Task: estimate the LAK on r2SCAN geometries result for an O atom (bonded to 2 In, 1 Ga and 1 Zn at 1.95 to 2.27 Å) in amorphous InGaZnO4 (defect-free, quenched sample 6) (remark: such values missed their lab check; a learned potential made the glass).
Answer: quadrupole coupling C_Q of ¹⁷O 1.42 MHz